r2SCAN+rVV10 gives a free-standing ZrO2 slab (parent phase: tetragonal P42/nmc, orientation: (110), cation layers: 6) (indexed on a 3.6 × 3.6 × 5.2 Å cell, with 1 × (O replaced by 2 F) on each face per 26 Å² cell) (remark: not checked against measurements; it may have no barrier to the lower form; only metastable; the k-mesh can miss a band edge) an IP (surface with the higher vacuum level) of 8.26 eV, an IP (surface with the lower vacuum level) of 8.21 eV, an E_EA on the high-vacuum-level side of the film of 3.89 eV, an electron affinity of the surface with the lower vacuum level of 3.83 eV and a computed energy band gap (counting any surface states) of 4.4 eV.
one-shot HSE06 on r2SCAN+rVV10 orbitals and geometries gives a vacuum-separated Hf0.5Zr0.5O2 (001) slab containing 6 cation planes and constructed from the non-centrosymmetric orthorhombic structure (space group Pca2_1) (polar axis c, Hf and Zr in alternate planes, 1×2 cell, with 2 × (OH⁻ added on the positive face and H⁺ added on the negative face) per 53 Å² cell) (remark: this method missed its lab check; sensitive to the arrangement of H; the k-mesh can miss a band edge) an ionization energy from the bulk VBM at the positive polar surface of 7.54 eV and an ionization energy from the bulk VBM at the negative polar surface of 6.57 eV.
one-shot HSE06 on r2SCAN+rVV10 orbitals and geometries gives a free-standing (100) slab of monoclinic (P21/c) HfO2 with 6 cation layers (1×2 cell, bare) (remark: not checked against measurements; the k-mesh can miss a band edge) an energy from the valence band maximum to the vacuum level (average of both surfaces) of 8.30 eV, a χ (mean of both faces) of 2.92 eV and a computed energy band gap (counting any surface states) of 5.4 eV.